monoclinic Ca2Ga3Ge (#8) by PBEsol → bulk modulus 55 GPa
hexagonal Mg2HgO3 (#187) by MACE-MPA-0 (machine-learned potential) → bulk modulus 94 GPa
VAs4 (C2/c) by r2SCAN → bulk modulus 92 GPa
Zr2TiRh (P4/mmm) by PET-OMat-S (machine-learned potential) → bulk modulus 121 GPa